Calculated properties

RPBE//rev-vdW-DF2 gives the H-transfer step from adsorbed NH2NH to the Ru(10-15) surface, NH2NH* → NH2N* + H* (remark: not checked against measurements) a ΔrE for separately adsorbed species of 0.03 eV.